DFT results

compound	system	method	remark	reaction barrier referenced to the separately adsorbed reactants [eV]
step in which adsorbed CHCCHCCHO and adsorbed O react to give adsorbed CHCCHCCO and adsorbed OH on Rh(100)	-	rev-vdW-DF2	this method missed its lab check	1.34
the reaction Al(CH3)3Cl* + ZrCpCl2* → Zr(CH3)CpCl2* + Al(CH3)2Cl* on Al-terminated D023-ZrAl3(110)	-	r2SCAN+rVV10//rev-vdW-DF2	the same calculation in rev-vdW-DF2 missed its lab check	1.09
step RuCl2(CO)3* + B* → RuCl(CO)3* + BCl* on Ru(0001) with a preadsorbed B coverage of 23.9 nm⁻²	1.59 nm² cell	optB88-vdW//rev-vdW-DF2	the same calculation in rev-vdW-DF2 missed its lab check on clean surfaces' barriers; an adsorbed state may be short-lived; the barrier may be too high, as the path starts above the reactants' lowest state; the surface itself rearranges; the layer rearranges into a higher form than its reference, and a lower one may exist; the search may have missed a lower arrangement of the layer	2.07
I abstraction by adsorbed Al(CH3CH(CH2)CH3)2 from CuI* to form Al(CH3CH(CH2)CH3)2I* and Cu* over θ phase CuAl2(101) terminated by Al and Cu	-	optB88-vdW//rev-vdW-DF2	the same calculation in rev-vdW-DF2 missed its lab check; only an estimate, as no saddle converged	0.22
step Mo(CH2CHCH2)4* + H* → Mo(CH2CHCH2)3* + CH3CHCH2* on Mo(110) with a preadsorbed H coverage of 11.4 nm⁻²	1.75 nm² cell	optB88-vdW//rev-vdW-DF2	the same calculation in rev-vdW-DF2 missed its lab check on clean surfaces' barriers; the barrier may be too high, as the path starts above the reactants' lowest state; an earlier saddle may be higher	2.13
Langmuir–Hinshelwood step WCl5* + AlH3* → AlH3Cl* + WCl4* on W(110)	-	rev-vdW-DF2	this method missed its lab check; close to its periodic image, so may depend on the cell's size; only an estimate, as no saddle converged	0.10
the reaction Ir(EtCp)* + O* → Ir* + cyclo[C(CH2CH3)(O)CHCHCHCH]* on Ir(100)	-	rev-vdW-DF2	this method missed its lab check; only an estimate, as no saddle converged	2.73
reaction NiCp(NO)* + H* → Ni(NO)* + CpH* on Al/Ni-terminated NiAl(110) precovered with 10.7 H per nm²	0.94 nm² cell	rev-vdW-DF2	this method missed its lab check on clean surfaces' barriers; the layer rearranges into a higher form than its reference, and a lower one may exist; the path's real top is probably higher; the barrier may be too low, as DFT didn't follow the whole path; a lower path may have been missed; only an estimate, as no saddle converged	2.09
step NH3* + I* → NH2* + HI* on tetragonal MoSi2(110) terminated by Mo/Si	-	rev-vdW-DF2	this method missed its lab check	1.69